First-principles data

1. amorphous HfO2 with 6.7 OH per nm², Hf(NO3)4 adsorbed on a full inhibitor layer of acetylacetone (enol) (bound by Hacac + OH* → C5H7O2* + H2O; 3.3 per nm²), less one molecule per cell,, 1.19 nm² cell: transition-state theory on r2SCAN+rVV10 (remark: not checked against measurements; one patch of a glass that a learned potential made; with estimated vibrations) lg(A/s⁻¹) for desorption of the undissociated molecule, T = 250 °C 17.7
2. amorphous Al2O3 with 7.2 OH per nm², carrying the product of O-H* + RuCpEt(CO)2 → O-RuEt(CO)2* + CpH, H2 adsorbed, 1.11 nm² cell: transition-state theory on r2SCAN+rVV10 (remark: not checked against measurements; one patch of a glass that a learned potential made; the precursor's own reaction is doubtful; the slab has a lower form) lg(A/s⁻¹) for desorption of the undissociated molecule, T = 250 °C 12.4, log10 of the first-order rate constant for molecular desorption in s⁻¹ at 150 °C 12.9, log10 of the first-order rate constant for molecular desorption in s⁻¹ at 250 °C 12.8, log10 of the first-order rate constant for molecular desorption in s⁻¹ at 350 °C 12.7, log10 of the first-order rate constant for molecular desorption in s⁻¹ at 450 °C 12.7
3. clean TiN(100), MoCl5 adsorbed on a full inhibitor layer of 1-octanethiol (bound by OctSH → C8H17S* + ½ H2; 5.6 per nm²), 1.78 nm² cell: transition-state theory on r2SCAN+rVV10 (remark: not checked against measurements; with estimated vibrations) lg(A/s⁻¹) for desorption of the undissociated molecule, T = 400 °C 16.8
4. pristine Ru(0001), HfCl4 adsorbed on a full inhibitor layer of HCOOH (bound by HCOOH → CHO2* + ½ H2; 7.6 per nm²), less one molecule per cell,, 1.57 nm² cell: transition-state theory on r2SCAN+rVV10 (remark: not checked against measurements; the inhibitors move aside, over an unknown barrier; with estimated vibrations) lg(A/s⁻¹) for desorption of the undissociated molecule, T = 250 °C 17.6, log10 of the first-order rate constant for molecular desorption in s⁻¹ at 350 °C 1.0
5. pristine Cu(111), tricarbonyl(trimethylenemethane)ruthenium adsorbed on a full inhibitor layer of acetylacetone (enol) (bound by Hacac → C5H7O2* + ½ H2; 2.7 per nm²), less one molecule per cell,, 1.48 nm² cell: transition-state theory on r2SCAN+rVV10 (remark: not checked against measurements; the inhibitors move aside, over an unknown barrier; with estimated vibrations) lg(A/s⁻¹) for desorption of the undissociated molecule, T = 250 °C 18.1, log10 of the first-order rate constant for molecular desorption in s⁻¹ at 150 °C 5.1, log10 of the first-order rate constant for molecular desorption in s⁻¹ at 250 °C 7.6, log10 of the first-order rate constant for molecular desorption in s⁻¹ at 350 °C 9.2